Simulation summary

Compound & Symmetry & Functional & R2SCAN gap without the coupling [eV] \\
\hline
C14H11F6N2OP & P-1, #2 & r2SCAN & 2.27 \\
In2AuAgS4 & I-42m, #121 & r2SCAN & 0.17 \\
C8H9NO6 & Pc, #7 & r2SCAN & 3.96 \\
BaSiTe3 & P-1, #2 & r2SCAN & 1.21 \\
InSb3S6 & P21/m & r2SCAN & 1.34 \\
KTeOF3 & P21, #4 & r2SCAN & 4.92 \\
PaBa2RbO5 & Immm, #71 & r2SCAN & 3.32 \\
RaBAsO5 & P3121, #152 & r2SCAN & 4.49 \\
Ba6Na2Si4O15 & P21/c, #14 & r2SCAN & 4.94 \\
Sr3P2O8 & P21/c, #14 & r2SCAN & 5.00 \\
IrCoTa2Ge2 & Pm, #6 & r2SCAN & 1.25 \\
Pb2KRb2F7 & C2/m, #12 & r2SCAN & 4.21 \\
K6I5Br & C2/m, #12 & r2SCAN & 4.65 \\
PaNa3Se4 & Cmmm, #65 & r2SCAN & 1.41 \\
TcCs3H8 & I-42m, #121 & r2SCAN & 2.20 \\
RhBa4SbO8 & Cmmm, #65 & r2SCAN & 0.51 \\
C18H18ClNOS & P-1 & r2SCAN & 2.40 \\
Sn3K2Cl8 & C2/m, #12 & r2SCAN & 3.23 \\
Hg2SiTe4 & I-42m & r2SCAN & 1.09 \\
BiTl5F8 & R-3m, #166 & r2SCAN & 3.66 \\
TaScS4 & P2/m, #10 & r2SCAN & 0.32 \\
NaGeBr3 & R3c, #161 & r2SCAN & 2.35 \\
Zn2BiCsBr8 & R-3, #148 & r2SCAN & 3.02 \\
Na3AsS3 & P213, #198 & r2SCAN & 2.89 \\